Calculated properties

BiSb3Se2Te4 (space group R3m, No. 160) / PBE+D3(BJ) / E_f -0.18 eV per atom